Simulation summary

DFT-r2SCAN predicts that Sc₂SbO (Pmmn) has an E_f of -2.17 eV/atom.